Calculated properties

crystal	case	theory	remark	quadrupole coupling eQVzz/h of ⁹¹Zr [MHz]
monoclinic ZrO2	defect pair of hydrogen in an interstitial position and an yttrium dopant on a zirconium site (H_i–Y_Zr), charge -1, spin 1/2, about C1 symmetry, nucleus: Zr with 7 O at 2.08 to 2.26 Å, 3.24 Å from the atom with the most spin	r²SCAN on HSE06 geometries	not checked against measurements; this charge is never the stable one	-14.0